DFT results

Calculations on BaCuGaP$_{2}$ in I$\bar{4}$m2 with DFT (PBE) (remark: doubtful) yield a D(E) averaged from about 0.4 eV below to about 0.4 eV above E$_{F}$ of 0.128 states/eV per atom.
With DFT (PBE), we obtain for V$_{\mathrm{S}}^{0}$ in WMoS$_{2}$Se$_{2}$ in P$\bar{6}$m2 (under -1.5% of biaxial strain in the (0001) plane (on the ordered crystal's own axes), 24-atom cell, from the pure elements) (remark: doubtful: it includes the strain energy of another functional's geometry) a ΔE$_{f}$ of 2.80 eV.
Calculations on Si$_{\mathrm{Ge}}^{0}$ in Sn$_{2}$GeSi in P$\bar{4}$m2 (32-atom cell) with DFT (PBEsol) yield a calculated occupied-unoccupied gap of 0.000 eV.
With HSE06+D3(BJ), we obtain for tin(IV) oxide (0001) in P3$_{1}$21 (10.4 Å film) an electron affinity of 5.16 eV. When SnO2 (P42/mnm) is measured, the electron affinity is 4.5 eV.
Calculations on Na$_{6}$SbBi (11$\bar{2}$0) in P$\bar{6}$m2 (8.1 Å film) with DFT (PBE) yield a WF of 3.53 eV.
Calculations on Sn$_{\mathrm{Sb}}$ in GST-124 in R$\bar{3}$m (1 in 8) with DFT (r2SCAN) yield a D(E) averaged from about 0.4 eV below to about 0.4 eV above E$_{F}$ of 0.393 states/eV per atom.
Calculations on a neutral Re vacancy (site 1 of 2) in WRe3B8 in Cm (24-atom cell, from the pure elements) with optB88-vdW (remark: doubtful: it includes the strain energy of another functional's geometry) yield a ΔE$_{f}$ of 5.20 eV.
With DFT (LDA), we obtain for a thin film exposing the (010) face of ditantalum pentoxide (about 13 Å thick, with Se for the outermost O) (remark: doubtful) a D(E) averaged from about 0.2 eV below to about 0.2 eV above E$_{F}$ of 0.402 states/eV per atom.
With DFT (r2SCAN), we obtain for gallium orthoniobate (100) in C2/m (11.9 Å film) an electron affinity of 4.32 eV.
Calculations on N$_{\mathrm{O}}$ (site 2 of 7) in LaTa$_{3}$O$_{9}$ in C2/m (1 in 18) with DFT (PBEsol) yield a lattice constant a of 16.67 Å, a length of lattice vector b of 5.531 Å, a c of 9.722 Å, an avg. dopant–NN distance (2 neighbors) of 1.963 Å and a volume change per atom of 0.795 %.
Calculations on Ru$_{\mathrm{Sb}}^{0}$ in TaRuSb in F$\bar{4}$3m (24-atom cell, from the pure elements) with DFT (r2SCAN) yield a ΔE$_{f}$ of 4.10 eV.
Calculations on Ru$_{3}$Pt (100) in Imm2 (8.1 Å film) with DFT (PBE) yield a WF of 4.76 eV.